clean tungsten (110) versus OH-terminated amorphous SiO2 (4.1 OH/nm²), initial uptake of (cyclopentadienyl)tris(dimethylamido)hafnium after the inhibitor 1,3-dimethylimidazol-2-ylidene (100 Pa; a layer with a one-molecule gap in each cell wherever it stays, which leaves SiO2 with none), precursor gas at 10 Pa
functional: transition-state theory on r2SCAN+rVV10 (no better than guessing on published processes)
remark: this method missed its lab check on sticking probabilities; first steps on ideal surfaces, not a film's selectivity; one patch of a glass that a learned potential made; the slab has a lower form; this approach missed its lab check on selectivity; uptake on SiO2 may be too high; uptake on W(110) is rough
log10 of the uptake rate on W(110) over that on SiO2 (150 °C): -0.4
log10 of the uptake rate on W(110) over that on SiO2 (250 °C): -2.3
log10 of the uptake rate on W(110) over that on SiO2 (350 °C): -3.6

Ti(NMe2)4 adsorbed on bare NiSi(010), in the setting Pnma, whose b is the shortest axis, intact molecule, surface coverage 0.44 nm^-2
functional: r2SCAN+rVV10
remark: the thin slab distorts; the surface is metastable, as it has a lower form
net Bader charge on the adsorbate: -0.69 e
work function change on adsorption: -1.16 eV
magnitude of the adsorbate's Hirshfeld spin moment: 0.72 μB

amorphous SiO2 functionalized with Si-CH3 at 4.1 groups per nm², etch step (*O)2Si(CH3)2 + HF(g) → (*O)2SiF(CH3) + CH4(g) (HF replacing CH3), attack on the 1.84 Å bond of the Si with pre-reaction bonds to O (1.64, 1.65 Å) and C (1.84, 1.85 Å), in a cell of 1.45 nm²
functional: HSE06-D3(BJ)//r2SCAN+rVV10 with a ωB97M-V cluster correction
remark: r2SCAN+rVV10 missed its lab check on barriers; may include the release of crowding strain; one patch of a glass that a learned potential made; one site of one small amorphous model
activation barrier (from the adsorbed state): 1.93 eV
transition-state energy (relative to the separated reactants): 1.56 eV
reverse barrier (from the adsorbed products): 3.90 eV

amorphous InGaZnO4 quenched at 270 K/ps, Zn atom (neighbours O at 1.97, 2.01 and 2.01 Å; H at 1.80 Å; nearest metal Ga at 2.78 Å; 1.8 Å from the defect) at an O vacancy holding one H (charge +1; as H on metal; the missing O was bonded to 1 In, 1 Ga and 1 Zn; nearest metals Ga at 1.8 Å, Zn at 1.9 Å, In at 2.2 Å, Zn at 3.2 Å and Ga at 3.2 Å)
functional: LAK ΔSCF on r2SCAN geometries
remark: not checked against measurements; a learned potential made the glass; without the cell's charged background, about 0.2 eV higher per unit of positive charge
core-level Zn 2p binding-energy shift (relative to its element's mean in the defect-free film): 0.47 eV

the (201) twin boundary in C54 TiSi2, with a the shortest axis and c the longest
functional: DFT (PBEsol)
remark: not checked against measurements
work of separation: 3.07 J/m²

[Zn(C6H4NO2)(H2O)4]+ in water, octahedral, singlet, ligand bound by 1 carboxyl O and 1 ring N; ligand, in any protonation state: picolinate
functional: ωB97M-V/SMD//B3LYP-D4 with no outer waters
Wiberg bond order from Zn to the ligand's carboxyl O: 0.12
Wiberg bond order from Zn to the ligand's ring N: 0.15
lowest Wiberg bond order from Zn to water: 0.09
highest Wiberg bond order from Zn to water: 0.11

surface reaction SiH2CH2CHCH2* → SiHCH2CHCH2* + H* on the Ni-terminated δ-Ni2Si(100) surface (axes b < a < c)
functional: harmonic transition-state theory on rev-vdW-DF2
remark: this method missed its lab check on barriers
log10 of the forward rate constant in s⁻¹ (200 °C): 9.4
log10 of the forward rate constant in s⁻¹ (300 °C): 10.2
log10 of the forward rate constant in s⁻¹ (400 °C): 10.8
log10 of the backward rate constant in s⁻¹ (300 °C, per site at unit coverages): 13.1

one rhodium atom on a free-standing, defect-free hexagonal BN monolayer, at its landing site
functional: r2SCAN+rVV10
remark: this method missed its lab check
distance from the sheet's mid-plane: 1.97 Å

fluorinated β-Ga2O3(010), with 11.6 F per nm², ligand transfer F* + SiCl4 → Cl* + SiFCl3, which hands Cl to a top Ga atom (originally bonded to 3 F and 2 O; already with 2 Cl in place of as many F), 1.37 nm² cell
functional: RPBE//r2SCAN+rVV10
remark: r2SCAN+rVV10 missed its lab check on barriers; other bonds change too; the surface is metastable, as it has a lower form
reverse barrier (from the adsorbed products): 2.83 eV

hcp Re in P63/mmc
functional: RPBE
remark: not checked against measurements; the lattice has imaginary phonons at 295 K in one or more functionals
squared Drude plasma energy (along a): 45.2 eV²
squared Drude plasma energy (along c): 72.0 eV²

cubic NiSi2 in No. 225, Si-site Sn (Sn_Si)
functional: DFT (PBEsol)
remark: not checked against measurements
change in formation energy at a hydrostatic volume change of -1.5%: 165 meV
change in formation energy at a hydrostatic volume change of +1.5%: -159 meV
change in formation energy at -2% biaxial strain in the (001) plane: 140 meV
change in formation energy at +2% biaxial strain in the (001) plane: -104 meV
change in formation energy at -1% strain under uniaxial stress along [100]: 19 meV
change in formation energy at +1% strain under uniaxial stress along [100]: -17 meV

amorphous In-Ga-Zn-O (In:Ga:Zn = 2:1:1), Ga atom (with a share of the trapped electrons; neighbours O at 1.82, 1.90 and 1.95 Å; nearest metal In at 2.71 Å; 1.67 Å from the defect) at an O vacancy (charge 0; the missing O was bonded to 1 In and 2 Ga; nearest metals In at 1.5 Å, Ga at 1.7 Å, Ga at 2.8 Å, Zn at 3.2 Å and Zn at 3.3 Å)
functional: HSE06 on r2SCAN geometries
remark: such values missed their lab check; a learned potential made the glass
quadrupole coupling C_Q of ⁷¹Ga: -17.6 MHz
field-gradient asymmetry η: 0.70

ZrCp(NMe2)3 adsorbed on bare Ti(0001), intact molecule, surface coverage 0.84 nm^-2
functional: r2SCAN+rVV10
remark: the slab's magnetism is unchecked; the slab's magnetism is probably much exaggerated; at best metastable, as a reacted form is lower in r2SCAN+rVV10
work function change on adsorption: -0.93 eV
magnitude of the adsorbate's Hirshfeld spin moment: 0.31 μB

dissociative attachment process e + IrCl2Br2 → Cl⁻ + IrClBr2 in the gas phase
functional: r2SCAN-D4//ωB97X-D3(BJ)
remark: not checked against measurements; a ground state's spin is unsure
thermochemical threshold energy at 0 K: -1.14 eV

amorphous In-Ga-Zn-O (In:Ga:Zn = 4:2:3), O atom (bonded to 1 In, 2 Ga and 1 Zn; 2.90 Å from the defect) at an O vacancy holding one H (charge -1; as H on metal; the missing O was bonded to 3 In; nearest metals In at 1.7 Å, In at 2.1 Å, In at 2.3 Å, Ga at 3.0 Å and Zn at 3.1 Å)
functional: DFT (r2SCAN)
remark: such values missed their lab check; a learned potential made the glass; it may ionize in a larger cell; metals trap two of the electrons, and in HSE06 such forms are almost never as stable as charge +1
quadrupole coupling C_Q of ¹⁷O: 3.18 MHz
field-gradient asymmetry η: 0.31

gaseous NbO2, name: niobium dioxide
functional: ωB97M-V//ωB97X-D3(BJ)
remark: spin-contaminated
Nb 5s share of the extra electron's orbital in the relaxed anion: 56 %
Nb 4d share of the extra electron's orbital in the relaxed anion: 27 %
share of the extra electron's orbital in the relaxed anion that lies outside the free atoms' occupied shells: 12 %
root-mean-square radius of the extra electron's orbital in the relaxed anion: 1.9 Å

decomposition of TiNBr* to TiN* and Br* on the N/Ti-terminated (100) surface of TiN
functional: harmonic transition-state theory on RPBE//rev-vdW-DF2
log10 of the forward rate constant in s⁻¹ (200 °C): 0.5
log10 of the forward rate constant in s⁻¹ (300 °C): 2.5
log10 of the forward rate constant in s⁻¹ (400 °C): 4.0
log10 of the backward rate constant in s⁻¹ (300 °C, per site at unit coverages): 11.6

dissociation of adsorbed CH2C(C)OH into adsorbed CHC(C)OH and H on Rh(211)
functional: RPBE//rev-vdW-DF2
remark: not checked against measurements
reaction energy (each species adsorbed separately): -0.40 eV

MoO2(NH)Br2* → MoO2(NH)Br* + Br* on the Mo/N-terminated β-Mo2N(001) surface
functional: rev-vdW-DF2
remark: this method puts whole depositions too far uphill; the program warned about an electronic state
reaction energy (each species adsorbed separately): -1.40 eV

perovskite DyAlO3, stress-free, space group Pnma, pseudocubic axes a ≤ b ≤ c
functional: DFT (PBEsol)
lattice constant a: 3.681 Å
lattice constant b: 3.706 Å
lattice constant c: 3.706 Å
volume per formula unit: 50.55 Å³

gas-phase dissociative electron attachment e⁻ + Ta(NMe2)5 → Ta(NMe2)4 + NMe2⁻
functional: B2GP-PLYP-D3(BJ)//ωB97X-D3(BJ)
remark: not checked against measurements
thermochemical threshold energy at 0 K: 2.58 eV

4H-SiC (space group P6₃mc) in which Ga replaces 2.08% of the C atoms (1.0×10²¹ cm⁻³), neutral dopant in a periodic supercell, hexagonal site with 4 Si neighbors, undoped r2SCAN lattice parameters, 3m site symmetry, without SOC
functional: HSE06 on r2SCAN geometries
remark: not checked against measurements; another form is close in energy, and other methods may prefer it; the valence band edge is ill-defined
shift on doping of the lowest level into which the valence band edge splits (majority spin): -0.224 eV
spectral weight of the lowest level into which the valence band edge splits (majority spin): 67 %
shift on doping of the second-lowest level into which the valence band edge splits (majority spin): 0.803 eV
spectral weight of the second-lowest level into which the valence band edge splits (majority spin): 27 %

loss of one Cl atom from adsorbed AlH3Cl to the surface, forming AlH3* and Cl*, on Al-terminated CuAl2(001) (θ phase)
functional: r2SCAN+rVV10//rev-vdW-DF2
remark: the same calculation in rev-vdW-DF2 missed its lab check
activation barrier from the adsorbed reactant: 0.43 eV

amorphous In-Ga-Zn-O (In:Ga:Zn = 2:1:2), nearest metal to an H on metal at interstitial H (charge -1)
functional: LAK on r2SCAN geometries
remark: such values missed their lab check, which had only other elements; a learned potential made the glass; some sites aren't minima in HSE06; some sites include a lasting rearrangement of the glass; most sites probably have a lower form
size of the quadrupole coupling C_Q of ¹¹⁵In (mean over 4 sites where that is In): 198 MHz
size of the quadrupole coupling C_Q of ¹¹⁵In (lowest of 4 sites where that is In): 118 MHz
size of the quadrupole coupling C_Q of ¹¹⁵In (highest of 4 sites where that is In): 334 MHz
scatter (1σ) of the size of the quadrupole coupling C_Q of ¹¹⁵In (over 4 sites where that is In): 94 MHz